DFT results

1. Sr2AgZn [Fm-3m, cubic]: r²SCAN Fermi-level DOS projected onto Sr 4d orbitals (per eV per Sr atom) 1.00, Fermi-level DOS projected onto Ag 4d orbitals (per eV per Ag atom) 0.047, Fermi-level DOS projected onto Zn 3d orbitals (per eV per Zn atom) 0.006